DFT results

compound, symmetry, case, method, remark, calculated smallest direct gap [eV], expt.
Cs₂YLuS₄, P3̄m1, -, HSE06, -, 3.856, -
SrO2, Immm, at 2.5 GPa, PBEsol, -, 2.172, -
KCaBiI6, P312, "+1.6% biaxial strain in the (0001) plane, other dimensions held", PBEsol+D3, -, 2.846, -
Li₂PdF₃Cl, Amm2, -, HISS, -, 3.400, -
ordered SrS₀.₅Se₀.₅, R3̄m, -, HSE06, -, 3.780, -
ScBi₂S₄Br, C2/m, -, DD-PBE0+SOC, -, 2.253, -
Cu₂O, Pn3̄m, "(111) biaxial strain, ε = +3%", SCAN+rVV10, -, 0.737, unstrained Cu2O (Pn-3m): band gap 2.17 eV
NaS, Cmce, -, MS0, doubtful: it relaxed to a cell whose proportions differ from the given one's by over 8%, 2.801, -